compound & system & method & remark & ¹⁷O NMR quadrupolar coupling parameter C_Q [MHz] \\
\hline
InGaZnO4 quenched into the amorphous state at 3 K ps⁻¹ & O atom (bonded to 2 Ga and 1 Zn; 3.16 Å from the defect) at an O vacancy (charge 0; the missing O was bonded to 2 Ga and 1 Zn; nearest metals Zn at 1.4 Å, Ga at 1.6 Å, Ga at 2.6 Å, Ga at 3.2 Å and Zn at 3.5 Å) & HSE06 on r2SCAN geometries & such values missed their lab check; a learned potential made the glass & 5.10 \\